Calculated properties

21R-SiC; vdW-DF-C09; mean electron mass 0.51 m_e; vs measured: SiC (phase not stated): electron mass 0.6 m_e
Ce2TeI2, isolated sheet, on the lattice of La2TeI2; LDA; work function 3.98 eV